DFT results

[rev-vdW-DF2] in-layer Al interstitial defect in free-standing ML 2H-WSe2 (remark: the same atoms are lower as another defect; not checked against measurements): ΔHf(q = 0) vs fcc Al = 4.35 eV